formula & space group & theory & excess enthalpy over a mechanical mixture of P$\bar{4}$3m In$_4$SbP$_3$ and P$\bar{4}$3m Ga$_4$SbP$_3$ [meV per atom] \\
\hline
InGa3SbP3 & R3m & WC & 14.48 \\